First-principles data

formula	space group	system	theory	remark	result
amorphous multicomponent oxide with In, Ga and Zn cations in a mole ratio of 5:1:6	-	O atom (bonded to 2 In and 2 Zn; 3.16 Å from the defect) at an O vacancy (charge +2; the missing O was bonded to 2 In and 2 Zn; nearest metals Zn at 2.1 Å, In at 2.2 Å, In at 2.6 Å, Zn at 2.8 Å and Zn at 3.1 Å)	HSE06 on r²SCAN geometries	such values missed their lab check; a learned potential made the glass	quadrupole coupling C_Q of ¹⁷O -3.85 MHz
one adsorbed Au atom on a (100)-oriented Cu substrate compressed by 3% along both in-plane directions	-	-	transition-state theory on RPBE with r²SCAN+rVV10's prefactor	not checked against measurements	rate per path of hopping in the easiest direction (25 °C) 150000 s⁻¹; rate per path of hopping in the easiest direction (100 °C) 4.1e+06 s⁻¹; rate per path of hopping in the easiest direction (250 °C) 1.7e+08 s⁻¹; rate per path of hopping in the easiest direction (400 °C) 1.4e+09 s⁻¹
inward transport of oxygen atoms at the (110)-oriented tungsten surface	-	θ_O = 10.5 nm⁻² (6 atoms/cell), least-bound adatom, IS: lowest on-surface minimum, FS: lowest subsurface minimum at depth ≤ 2.15 Å, rest of the adlayer still adsorbed	BEEF-vdW + harmonic transition-state theory on rescaled rev-vdW-DF2 geometries and vibrations	not checked against measurements; rough, as the saddle is mainly a motion of other atoms; the saddle leads to a state with another adatom moved	log10 of the rate constant in s⁻¹ (200 °C) -27.9; log10 of the rate constant in s⁻¹ (300 °C) -20.8; log10 of the rate constant in s⁻¹ (400 °C) -15.7
initially bare monoclinic WO3(001), after adsorbing 3.7 HBr per nm²	-	removal of one surface atom as H2O(g), 1.08 nm² cell	r²SCAN+rVV10	not checked against measurements; an upper bound	removal energy (at the easiest site found, with any ligands taken from the surface) 2.33 eV
reconstructed clean monoclinic HfO2(001) after O → 2 F replacement at a density of 5.7 per nm²	-	recoil ejection of HfF from the surface, single-trajectory MD, 12.41 eV recoil of the whole HfF group along the outward surface normal, 3 Hf-O and 3 Hf-F bonds to the surface, Hf 1.69 Å below the highest atom, 1.06 nm² cell, 0 K, departing fragment including ligands taken along by the kicked atoms and excluding any that broke off	r²SCAN molecular dynamics	may be off, as the trajectory didn't conserve energy well	force pulling the departing fragment back (at 183.32 fs) 0.85 eV/Å; force pulling the departing fragment back (at 240.32 fs) 0.67 eV/Å; force pulling the departing fragment back (at 306.18 fs) 0.95 eV/Å
α-Al2O3	R-3c	Ir-for-Al substitution (Ir_Al), charge +1, spin 1/2, about C3 symmetry, nucleus: Al with 6 O at 1.84 to 1.99 Å, 3.57 Å from the atom with the most spin, mean of 3 alike	DD-PBE0 on HSE06 geometries	the isotropic part lacks core polarization	isotropic ²⁷Al hyperfine coupling a 1.37 MHz; axial ²⁷Al hyperfine coupling b (A∥ = a + 2b) 0.69 MHz
amorphous In-Ga oxide (In:Ga = 2:1)	-	O atom (bonded to 3 In and 1 Ga; 3.48 Å from the defect) at interstitial H (charge -1; as H on metal; nearest metals In at 1.8 Å, In at 2.0 Å, Ga at 2.7 Å, In at 3.5 Å and In at 3.6 Å)	HSE06 on r²SCAN geometries	such values missed their lab check; a learned potential made the glass; usually not the lowest form at this charge; includes a lasting rearrangement of the glass	quadrupole coupling C_Q of ¹⁷O 3.18 MHz
tetragonal (P42/nmc) ZrO2 with Al on 6.25% of the cation sites and W on 3.12% of the cation sites	-	stress-free, one quasi-random Zr29Al2WO64 cell	PBEsol	the same calculation in r2SCAN+rVV10 missed its lab check; the tetragonal cell is distorted, and is tetragonal only on average	energy relative to the polar Pca21 phase -8.9 meV per formula unit
the reactant complex of the gas-phase abstraction Pt(MeCp)(CH3)3 + O → Pt(cyclo[C(CH2)CHCHCHCH])(CH3)3 + OH	-	triplet	PBE0-D3(BJ)//ωB97X-D3(BJ)	not checked against measurements	enthalpy at 298 K relative to the separated reactants -55.8 kJ/mol
SiO2 on 4H-SiC(1-100)	-	added C atom (bonded to 1 O at 1.13 Å and 1 C at 1.33 Å with an angle of 174°; 1.0 Å into the amorphous SiO2 from the interface) at interstitial C (charge 0; 1.0 Å into the amorphous SiO2 from the interface) in a stack	HSE06	one small model of the interface; includes a wider rearrangement of the stack; atoms move off their sites	intrinsic-atomic-orbital (IAO) charge of C (ground state) 0.55 e
Pt(111)/w-Al0.67Sc0.33N(0001)/Pt(111) capacitor in short circuit	-	8-cation-plane film, zigzag-chain ordered alloy, fcc Pt electrodes strained in-plane to match the film, sharp interfaces, single domain, Nb monolayer in place of the interfacial Pt plane of the top electrode, P directed away from the top interface	RPBE on r²SCAN+rVV10 geometries	not checked against measurements; an electrode reconstructed	shift of the top interface's electron barrier from the unmodified interface's -0.94 eV
monolayer MgCl2 on monolayer GaS (parallel, AbbA BcA stacking)	-	sites labeled bottom to top, uppercase for anions and lowercase for cations, strained to the same lattice parameter	r²SCAN+rVV10	not checked against measurements	valence band maximum relative to the vacuum above (at 0.25 of the way from Γ to K) -6.347 eV; share of the valence band maximum on layer 1 from the bottom 98 %; share of the valence band maximum on layer 2 from the bottom 2 %; conduction band minimum relative to the vacuum above (at M) -3.623 eV; share of the conduction band minimum on layer 1 from the bottom 99 %; share of the conduction band minimum on layer 2 from the bottom 1 %
hexagonal La2O3	P-3m1	Hf on La's site next to N on O's site, charge 0, at a 4-fold site of O, C3v symmetry, local vibrational mode: the highest of 3, mainly a stretch of Hf-N	r2SCAN	its lab check passed, but had no case like this	harmonic wavenumber 754 cm-1; harmonic wavenumber (¹⁵N in place of ¹⁴N at the defect's N) 737 cm-1
post-reactive complex for WH3Cl3 + BH3 → WH4Cl2 + BH2Cl (ligand exchange, gas phase)	-	singlet state	ωB97X-D3(BJ)	-	W-Cl distance (bond that the reaction breaks) 2.71 Å; W-Cl Mayer bond order (bond that the reaction breaks) 0.23; B-H distance (bond that the reaction breaks) 1.32 Å; B-H Mayer bond order (bond that the reaction breaks) 0.57; W-H distance (bond that the reaction forms) 1.88 Å; W-H Mayer bond order (bond that the reaction forms) 0.39
V_O defect in the interface region of a-ZrO2 on a-Al2O3	-	d = 0.1 Å from interface 1 into a-Al2O3, first shell 2 Al / 1 Zr	r2SCAN	one site in one model; includes a wider rearrangement of the stack; not converged with the cell's size; a lower structure may be missing; the same calculation in HSE06 missed its lab check	effective correlation energy U (charge +1) -1.23 eV
amorphous In-Ga oxide (In:Ga = 3:1)	-	In atom (bonded to 5 O; 3.54 Å from the defect) at interstitial H (charge -1; as H on metal; nearest metals In at 1.7 Å, In at 2.0 Å, In at 3.0 Å, In at 3.3 Å and In at 3.4 Å)	r2SCAN	such values missed their lab check, which had only other elements; a learned potential made the glass; usually not the lowest form at this charge	quadrupole coupling C_Q of ¹¹⁵In -92 MHz; field-gradient asymmetry η 0.68
H-covered Si(111)	-	reaction Cl(g) + H* → HCl(g) (abstraction by a radical) at a surface Si atom, 1.15 nm² cell	r²SCAN+rVV10	other bonds change too	change in the cell's outward dipole (after the step, with any gaseous product gone, from the surface before the step) -0.01 e Å
cobalt substituted for scandium at the coincidence-site-lattice (CSL) interface of Al3Sc(111) and Ru(0001)	-	interfacial solute density of one atom per 0.87 nm², 3:13 surface cells in coincidence at 16.1°, ruthenium layer strained by 2.7% and 2.7%	RPBE	not checked against measurements; an idealized interface, with no sites tried inside the Ru	segregation energy from a substitutional site in bulk Al3Sc (negative if bound) (most stable site) -1.27 eV
Ru(0001) surface step CH3CH(CH3)OH(a) → CH3C(CH3)OH(a) + H(a) (1.9 MeCp/nm² preadsorbed)	-	slab area 1.59 × 10⁻¹⁴ cm² per cell	harmonic transition-state theory on RPBE//rev-vdW-DF2	any barrier to entering the layer is left out; may be too fast, as any rise to the separated fragments isn't counted	log10 of the reaction probability per collision from the gas (300 °C, if the layer doesn't block it) -16.7
amorphous multicomponent oxide with In, Ga and Zn cations in a mole ratio of 2:3:1	-	O atom (bonded to 2 In and 1 Ga; 3.54 Å from the defect) at an O vacancy holding one H (charge -1; as H on metal; the missing O was bonded to 1 In, 2 Ga and 1 Zn; nearest metals Zn at 1.6 Å, Ga at 2.0 Å, Ga at 2.1 Å, In at 2.5 Å and Ga at 2.9 Å)	r2SCAN	not checked against measurements; a learned potential made the glass; it may ionize in a larger cell; metals trap two of the electrons, and in HSE06 such forms are almost never as stable as charge +1; without the cell's charged background, about 0.2 eV higher per unit of positive charge; with the core hole its sign may differ	initial-state O 1s binding-energy shift (relative to its element's mean in the defect-free film) -0.58 eV; initial-state O 1s binding-energy shift (relative to the same atom without the defect) -0.31 eV
SiH3 on Si-terminated NiSi2(111) with 15.6 preadsorbed Si atoms per nm²	-	slab area 1.15 × 10⁻¹⁴ cm² per cell	rev-vdW-DF2	the surface itself rearranges; the layer rearranges into a lower form than its reference	shortest bond from adsorbate Si to surface Si 2.35 Å; Si-H bond length within the adsorbate 1.49 Å
a parallel bilayer of CdI2-type ZnBr2 on ZrSe2 in AbC BcA stacking	-	sites lettered from the bottom, anions in capitals, strained to a common lattice	optB86b-vdW	not checked against measurements	electrostatic potential step (vacuum above minus below) 61.7 mV; interlayer shear mode of rigid layers 12.0 cm-1; interlayer breathing mode of rigid layers 29.8 cm-1
glassy InGaZnO4	-	O atom (bonded to 1 In, 1 Ga and 1 Zn; 3.17 Å from the defect) at interstitial H (charge +1; as a hydroxyl; nearest metals Ga at 2.6 Å, In at 2.7 Å, In at 2.7 Å, Ga at 3.0 Å and Zn at 3.4 Å)	LAK on r²SCAN geometries	such values missed their lab check; a learned potential made the glass; includes a lasting rearrangement of the glass	quadrupole coupling C_Q of ¹⁷O 3.75 MHz
Al(CH3CH(CH3)O)(CH3)2(g) + CH3SH(g) → Al(CH3S)(CH3)2(g) + CH3CH(CH3)OH(g)	-	-	ωB97M-V//ωB97X-D3(BJ)	this method missed its lab check on activation energies; the saddle lies below the separated products	activation enthalpy at 298 K (from separated reactants, singlet path) -19.7 kJ/mol
O vacancy near the interfaces of Hf0.5Zr0.5O2 over SiO2 on Si(001)	-	2.1 Å into the amorphous SiO2 from interface 2, the first interface of SiO2 with Hf0.5Zr0.5O2, at a site bonded to 2 Si	TASK	one site in one model; one charge is only metastable; includes a wider rearrangement of the stack; the same calculation in HSE06 missed its lab check	transition level above valence band of Si (+2/0) -0.29 eV
TiO2 in the rutile structure with In on 1 of the Ti sites and F on 1 of the O sites in 16 formula units	-	lowest-energy arrangement identified, zero stress, space group Cm (No. 8), axes of the ideal rutile cell with a ≤ b	PBEsol on r²SCAN+rVV10 geometries	this method missed its lab check	optical permittivity along a 6.89; optical permittivity along b 6.89; optical permittivity along c 8.21
gas-phase dissociation SeMe(NiPr2) → SeMe + NiPr2	-	-	ωB97M-V//ωB97X-D3(BJ)	not checked against measurements	bond dissociation energy at 0 K 1.94 eV
the gas-phase ligand exchange WH(O)Cl3 + AlH3 → WH2(O)Cl2 + AlH2Cl	-	-	CCSD(T)//ωB97X-D3(BJ) (ωB97X-V for some structures)	not checked against measurements; its basis overbinds saddles with such heavy atoms, so the barrier is probably too low	activation enthalpy at 298 K (from separated reactants, singlet path) -10.3 kJ/mol
diamond (C)	-	Mg-Sn pair (Mg_C–Sn_C), charge -1, spin 1/2, about C1 symmetry, nucleus: Sn with 6 C at 1.99 to 2.31 Å and 1 Mg at 2.30 Å, part of the defect, 3.47 Å from the atom with the most spin	PBEsol on HSE06 geometries	the isotropic part lacks core polarization	isotropic ¹¹⁹Sn hyperfine coupling a -77.4 MHz; axial ¹¹⁹Sn hyperfine coupling b (A∥ = a + 2b) -8.12 MHz
pristine rhodium (111) substrate	-	C atom (bonded to 3 H and C; one of 3 alike) of intact adsorbed tBuOH, coverage = 1.01/nm2	r²SCAN ΔSCF on r²SCAN+rVV10 geometries	not checked against measurements	core-level C 1s binding-energy shift (relative to C bonded to 3 H and C in gaseous tBuOH, after adding the adsorbate-free surface's work function) -0.80 eV; initial-state part of the C 1s shift (relative to C bonded to 3 H and C in gaseous tBuOH, after adding the adsorbate-free surface's work function) 1.39 eV; final-state (screening) part of the C 1s shift (relative to C bonded to 3 H and C in gaseous tBuOH, after adding the adsorbate-free surface's work function) -2.19 eV
Ge	-	H at an interstitial site (H_i), at the measured lattice, charge 0, spin 1/2, about D3d symmetry, nucleus: Ge with 1 H at 1.68 Å and 3 Ge at 2.41 to 2.42 Å, with the most spin, mean of 2 alike	DD-PBE0 on HSE06 geometries	this charge is never the stable one; probably depends on the cell's size; the isotropic part lacks core polarization	isotropic ⁷³Ge hyperfine coupling a -33.7 MHz; axial ⁷³Ge hyperfine coupling b (A∥ = a + 2b) -4.36 MHz
atomic I adsorbed on Co/Si-terminated CoSi(100) precovered with 0.6 iPr-dad per nm²	-	1.56 nm² cell, iPr-dad: 1,4-diisopropyl-1,4-diazabutadiene	RPBE//rev-vdW-DF2	the same calculation in rev-vdW-DF2 missed its lab check on clean surfaces	adsorption energy (negative if bound) -2.22 eV